Simulation summary

crystal, symmetry, system, theory, remark, result
monoclinic cesium gold fluoride CsAu2F7, C2/c, positive charge carriers (holes), HSE06 + spin-orbit coupling, "The holes are so heavy that they may hop rather than move in bands, which the calculation assumes", highest power factor over relaxation time (300 K) 4.8 ×10¹⁰ W/(m K² s); highest power factor over relaxation time (600 K) 5.0 ×10¹⁰ W/(m K² s); highest power factor over relaxation time (900 K) 4.6 ×10¹⁰ W/(m K² s)
rhombohedral cesium praseodymium sulfide CsPrS2, R-3m, positive charge carriers (holes), r2SCAN + spin-orbit coupling, -, "highest power factor over relaxation time (with a coefficient of at least 100 microvolt per K, 300 K) 13 ×10¹⁰ W/(m K² s)"
zinc blende aluminum arsenide, F-43m, n-type conduction, HSE06 + spin-orbit coupling, -, "highest power factor over relaxation time (with a coefficient of at least 100 microvolt per K, 900 K) 45 ×10¹⁰ W/(m K² s)"
InGeTe3, P-31m, electrons, HSE06 + spin-orbit coupling, -, highest power factor over relaxation time (300 K) 10 ×10¹⁰ W/(m K² s); highest power factor over relaxation time (600 K) 30 ×10¹⁰ W/(m K² s); highest power factor over relaxation time (900 K) 50 ×10¹⁰ W/(m K² s)
cubic zinc iridium selenide ZnIr2Se4, Fd-3m, n-type conduction, HSE06 + spin-orbit coupling, -, "highest power factor over relaxation time (with a coefficient of at least 100 microvolt per K, 300 K) 13 ×10¹⁰ W/(m K² s)"
monoclinic yttrium scandium indium selenide Y2ScIn3Se6, C2/m, n-type conduction, r2SCAN + spin-orbit coupling, "The undoped crystal's own electrons and holes change the coefficient by 10 μV/K or more up to 10¹⁸ per cm³ at 600 K and up to 10¹⁹ at 900 K, and the second set's often at heavier doping and lower temperature too. Those values, of which some even have their sign reversed, hang on the gap, and on giving electrons and holes the same relaxation time. r2SCAN usually makes a gap too narrow. HSE06 gives these bands a gap of 0.95 eV", highest power factor over relaxation time (300 K) 25 ×10¹⁰ W/(m K² s); highest power factor over relaxation time (600 K) 41 ×10¹⁰ W/(m K² s); highest power factor over relaxation time (900 K) 53 ×10¹⁰ W/(m K² s)
LiAlSe2, Pna21, holes, r2SCAN + spin-orbit coupling, -, "highest power factor over relaxation time (with a coefficient of at least 100 microvolt per K, 300 K) 6.5 ×10¹⁰ W/(m K² s)"
monoclinic Sr6Te3SeS2, C2/m, n-type conduction, HSE06 + spin-orbit coupling, -, highest power factor over relaxation time (300 K) 10 ×10¹⁰ W/(m K² s); highest power factor over relaxation time (600 K) 27 ×10¹⁰ W/(m K² s); highest power factor over relaxation time (900 K) 46 ×10¹⁰ W/(m K² s)
orthorhombic zinc palladium platinum oxide ZnPd2PtO6, Cmmm, n-type conduction, r2SCAN + spin-orbit coupling, "The undoped crystal's own electrons and holes change the coefficient by 10 μV/K or more up to 10²⁰ per cm³ at 300 K, up to 10²¹ at 600 K and up to 10²¹ at 900 K, and the second set's often at heavier doping and lower temperature too. Those values, of which some even have their sign reversed, hang on the overlap, and on giving electrons and holes the same relaxation time. r2SCAN can close a real gap. HSE06 gives these bands a gap of 0.11 eV", highest power factor over relaxation time (300 K) 12 ×10¹⁰ W/(m K² s); highest power factor over relaxation time (600 K) 16 ×10¹⁰ W/(m K² s); highest power factor over relaxation time (900 K) 3.1 ×10¹⁰ W/(m K² s)
yttrium zirconate pyrochlore, -, positive charge carriers (holes), r2SCAN + spin-orbit coupling, -, highest power factor over relaxation time (300 K) 43 ×10¹⁰ W/(m K² s); highest power factor over relaxation time (600 K) 59 ×10¹⁰ W/(m K² s); highest power factor over relaxation time (900 K) 59 ×10¹⁰ W/(m K² s)
half-Heusler YNiBi, F-43m, holes, r2SCAN + spin-orbit coupling, "The undoped crystal's own electrons and holes change the coefficient by 10 μV/K or more up to 10¹⁸ per cm³ at 300 K, up to 10¹⁹ at 600 K and up to 10²⁰ at 900 K, and the second set's often at heavier doping and lower temperature too. Those values, of which some even have their sign reversed, hang on the gap, and on giving electrons and holes the same relaxation time. HSE06 gives these bands a gap of 0.17 eV", highest power factor over relaxation time (300 K) 5.5 ×10¹⁰ W/(m K² s); highest power factor over relaxation time (600 K) 15 ×10¹⁰ W/(m K² s); highest power factor over relaxation time (900 K) 27 ×10¹⁰ W/(m K² s)
Pb3SnTe4, P4/mmm, electrons, HSE06 + spin-orbit coupling, -, "highest power factor over relaxation time (with a coefficient of at least 100 microvolt per K, 300 K) 3.5 ×10¹⁰ W/(m K² s); highest power factor over relaxation time (with a coefficient of at least 100 microvolt per K, 600 K) 15 ×10¹⁰ W/(m K² s); highest power factor over relaxation time (with a coefficient of at least 100 microvolt per K, 900 K) 51 ×10¹⁰ W/(m K² s)"
tetragonal LaInOSe2, P4/nmm, positive charge carriers (holes), HSE06 + spin-orbit coupling, -, "highest power factor over relaxation time (with a coefficient of at least 100 microvolt per K, 300 K) 3.1 ×10¹⁰ W/(m K² s); highest power factor over relaxation time (with a coefficient of at least 100 microvolt per K, 600 K) 14 ×10¹⁰ W/(m K² s)"
monoclinic tin tantalum niobium oxide SnTaNbO6, Cm, n-type conduction, r2SCAN + spin-orbit coupling, -, highest power factor over relaxation time (300 K) 6.8 ×10¹⁰ W/(m K² s); highest power factor over relaxation time (600 K) 16 ×10¹⁰ W/(m K² s); highest power factor over relaxation time (900 K) 23 ×10¹⁰ W/(m K² s)
zinc-blende GaAs, F-43m, electrons, r2SCAN + spin-orbit coupling, -, "highest power factor over relaxation time (with a coefficient of at least 100 microvolt per K, 300 K) 0.87 ×10¹⁰ W/(m K² s)"
HfZr3O8, I-42m, holes, r2SCAN + spin-orbit coupling, -, highest power factor over relaxation time (300 K) 49 ×10¹⁰ W/(m K² s); highest power factor over relaxation time (600 K) 83 ×10¹⁰ W/(m K² s); highest power factor over relaxation time (900 K) 98 ×10¹⁰ W/(m K² s)
monoclinic platinum chromium oxide PtCr2O8, C2/m, n-type conduction, r2SCAN + spin-orbit coupling, "The undoped crystal's own electrons and holes change the coefficient by 10 μV/K or more up to 10¹⁹ per cm³ at 900 K, and the second set's often at heavier doping and lower temperature too. Those values hang on the gap, and on giving electrons and holes the same relaxation time. r2SCAN usually makes a gap too narrow. HSE06 gives these bands a gap of 2.12 eV", highest power factor over relaxation time (300 K) 12 ×10¹⁰ W/(m K² s); highest power factor over relaxation time (600 K) 28 ×10¹⁰ W/(m K² s); highest power factor over relaxation time (900 K) 36 ×10¹⁰ W/(m K² s)
rhombohedral strontium calcium vanadium oxide Sr2CaV2O8, R-3m, n-type conduction, HSE06 + spin-orbit coupling, -, highest power factor over relaxation time (300 K) 15 ×10¹⁰ W/(m K² s); highest power factor over relaxation time (600 K) 23 ×10¹⁰ W/(m K² s); highest power factor over relaxation time (900 K) 24 ×10¹⁰ W/(m K² s)
hexagonal yttrium nitride (YN), P6_3/mmc, positive charge carriers (holes), r2SCAN + spin-orbit coupling, -, "highest power factor over relaxation time (with a coefficient of at least 100 microvolt per K, 300 K) 4.5 ×10¹⁰ W/(m K² s); highest power factor over relaxation time (with a coefficient of at least 100 microvolt per K, 600 K) 20 ×10¹⁰ W/(m K² s)"
orthorhombic zinc tungsten nitride Zn3WN4, Pmn2_1, positive charge carriers (holes), r2SCAN + spin-orbit coupling, -, highest power factor over relaxation time (300 K) 8.3 ×10¹⁰ W/(m K² s); highest power factor over relaxation time (600 K) 19 ×10¹⁰ W/(m K² s); highest power factor over relaxation time (900 K) 27 ×10¹⁰ W/(m K² s)
tetragonal ordered Ba0.8Sr0.2O, I4/m, n-type conduction, r2SCAN + spin-orbit coupling, -, highest power factor over relaxation time (300 K) 11 ×10¹⁰ W/(m K² s); highest power factor over relaxation time (600 K) 30 ×10¹⁰ W/(m K² s); highest power factor over relaxation time (900 K) 51 ×10¹⁰ W/(m K² s)
trigonal SrGaGeH, P3m1, n-type conduction, r2SCAN + spin-orbit coupling, "The undoped crystal's own electrons and holes change the coefficient by 10 μV/K or more up to 10¹⁸ per cm³ at 900 K, and the second set's often at heavier doping and lower temperature too. Those values hang on the gap, and on giving electrons and holes the same relaxation time. r2SCAN usually makes a gap too narrow. HSE06 gives these bands a gap of 0.97 eV", highest power factor over relaxation time (300 K) 18 ×10¹⁰ W/(m K² s); highest power factor over relaxation time (600 K) 46 ×10¹⁰ W/(m K² s); highest power factor over relaxation time (900 K) 86 ×10¹⁰ W/(m K² s)
tetragonal ZrP2S6, P4_2/m, n-type conduction, r2SCAN + spin-orbit coupling, -, "highest power factor over relaxation time (with a coefficient of at least 100 microvolt per K, 300 K) 3.5 ×10¹⁰ W/(m K² s)"
cubic ordered Ga0.75Al0.25Sb, P-43m, positive charge carriers (holes), HSE06 + spin-orbit coupling, -, highest power factor over relaxation time (300 K) 4.5 ×10¹⁰ W/(m K² s); highest power factor over relaxation time (600 K) 14 ×10¹⁰ W/(m K² s); highest power factor over relaxation time (900 K) 30 ×10¹⁰ W/(m K² s)